PET-OMAD-S (machine-learned potential) run on LaAuGa6 [P4/mmm, tetragonal], biaxial ε_∥ = +3%, (001) plane finished: energy relative to the unstrained cell = 10.12 meV/atom, mean in-plane stress, positive in tension = 2.739 GPa